Calculated properties

HSE06 predicts that the V-for-Si substitution in the near-interface region of SiO2 on polar-oriented 4H-SiC (in 4H-SiC, 1.3 Å from C-face SiO2/4H-SiC(000-1) interface 2, site coordinated by 4 C) (remark: one site in one model; one charge is only metastable; includes a wider rearrangement of the stack; not converged with the cell's size) has a transition level above valence band of amorphous SiO2 (-1/-3) of 5.77 eV, a transition level below conduction band of amorphous SiO2 (-1/-3) of 1.70 eV, a transition level above valence band of 4H-SiC (-2/-3) of 3.36 eV, a transition level below conduction band of 4H-SiC (-2/-3) of -0.22 eV, a transition level above valence band of amorphous SiO2 (-2/-3) of 5.72 eV and a transition level below conduction band of amorphous SiO2 (-2/-3) of 1.75 eV.
HSE06 gives a Ga vacancy near the interface of SiO2 on the polar faces of GaN (5.9 Å into the GaN from interface 1, the Ga face, (0001), of GaN against SiO2, at a site bonded to 4 N) (remark: one site in one model; not converged with the cell's size; an unsure charge correction; this method missed its lab check) a transition level above valence band of amorphous SiO2 (-2/-3) of 3.11 eV and a transition level below conduction band of amorphous SiO2 (-2/-3) of 4.36 eV.
HSE06 gives O interstitial near the m-HfO2(001)/a-SiO2 interface (0.3 Å into the monoclinic HfO2 from interface 2, bonded to 2 O at charge +2, bonded to 2 Hf + 1 Si at charge -2) (remark: one site in one model; the defect moves or rebonds away from this site; its depth differs with its charge; this method missed its lab check) a transition level above valence band of amorphous SiO2 (+1/0) of 2.53 eV and a transition level below conduction band of amorphous SiO2 (+1/0) of 4.94 eV.
HSE06 gives interstitial O near the interface of amorphous Al2O3 on amorphous SiO2 (5.6 Å into the amorphous SiO2 from interface 1, bonded to 1 O + 1 Si at charge +1, bonded to 2 Si at charge -2) (remark: one site in one model; not converged with the cell's size; this method missed its lab check) a transition level above valence band of amorphous SiO2 (0/-2) of 3.92 eV and a transition level below conduction band of amorphous SiO2 (0/-2) of 3.56 eV.
HSE06 predicts that O interstitial near the m-ZrO2(001)/a-SiO2 interface (3.6 Å into the monoclinic ZrO2 from interface 1, bonded to 1 O + 3 Zr at charge +2, bonded to 3 Zr at charge -2) (remark: one site in one model; a metastable level; the defect moves or rebonds away from this site; its depth differs with its charge; this method missed its lab check) has a transition level above valence band of amorphous SiO2 (0/-1) of 3.28 eV and a transition level below conduction band of amorphous SiO2 (0/-1) of 4.19 eV.